First-principles data

Compound & System & Method & Remark & Pt-H bond distance [Å] & Shortest Pt-Pt bond distance [Å] & Upper end of the Pt–Pt bond-length range [Å] & d(Pt–Ge_ads) [Å] \\
\hline
bare Pt(111) & surface Pt atom (bonded to H and 9 Pt, and to Ge of the adsorbate; 0.1 Å above the adsorbate-free surface's top heavy atom; one of 3 alike) beside reacted GeH4 (split into GeH (on Pt) and 3 × H (on Pt)), coverage 0.94 per nm² & r²SCAN+rVV10 & other products may be lower & 1.83 & 2.79 & 2.87 & 2.37 \\